Calculated properties

crystal	symmetry	case	functional	remark	result
ZrNbSi₂Bi₂	P4mm, #99	uniaxial [001] strain of +2.4%, laterally clamped	mBEEF	doubtful	electronic density of states near the Fermi level (within about 0.2 eV) 0.295 states/eV per atom
RbRhS₂	R3̄m, #166	-	PET-OMat-S (machine-learned potential)	-	atomic volume 21 Å³ per atom